First-principles data

We ran r2SCAN+rVV10 on hexafluorobutadiene adsorbed on fluorinated bixbyite In2O3(111), with 3.4 bridging F per nm² (adsorbed as the whole molecule, 0.56 per square nanometre) (remark: electrons probably enter the slab's conduction band, so it's sensitive to the cell and method; a lower structure may have been missed; a bond of the surface opens) and found that its shortest bond from adsorbate C to surface O is 1.32 Å, its largest change in C-C bond length on adsorption is 0.195 Å and its largest change in C-F bond length on adsorption is 0.094 Å.